Simulation summary

Crystal & System & Theory & Remark & Magnitude of the electrostatic potential step across a lone α-In2Se3-type In2S3 layer on this lattice [V] \\
\hline
bilayer of α-In2Se3-type In2S3 (fourfold side down) sliding from AbBcA BcCaB to AbBcA CaAbC stacking & sites lettered from the bottom, anions in capitals & r²SCAN+rVV10 & not checked against measurements & 1.64 \\